At the WC level, Pd2PtAl [P4/mmm] (remark: doubtful: it includes the strain energy of another functional's geometry) shows an energy relative to the composition-weighted average of Pt3Al and Pd3Al in their Pm-3m forms of -2.563 meV/atom.